| formula | case | theory | remark | initial-state O 1s binding-energy shift (relative to its element's mean in the defect-free film) [eV] | initial-state O 1s binding-energy shift (relative to the same atom without the defect) [eV] |
|---|---|---|---|---|---|
| InGaZnO₄ with an amorphous structure | O atom (bonded to 1 In, 1 Ga and 1 Zn; 3.98 Å from the defect) at an O vacancy holding one H (charge -1; as H on metal; the missing O was bonded to 1 In, 1 Ga and 1 Zn; nearest metals Ga at 1.4 Å, In at 1.7 Å, Zn at 2.2 Å, Zn at 3.3 Å and In at 3.5 Å) | r2SCAN meta-GGA | not checked against measurements; a learned potential made the glass; metals trap two of the electrons, and in HSE06 such forms are almost never as stable as charge +1; without the cell's charged background, about 0.2 eV higher per unit of positive charge; with the core hole its sign may differ | -0.26 | 0.06 |